Calculated properties

- the gas-phase reaction RhCp(C2H4)2 → Rh(C2H4)2 + Cp: PBE0-D3(BJ) shortest Rh-C distance to the leaving group in the reactant geometry 2.208 Å, maximum Rh-C distance to the leaving ligand in the reactant 2.271 Å, total Mayer-Wiberg bond order to the leaving ligand 1.09, q_Bader(leaving ligand) in the reactant -0.22 e, non-ZPE-corrected dissociation energy to fragments in their unrelaxed geometries 424 kJ mol⁻¹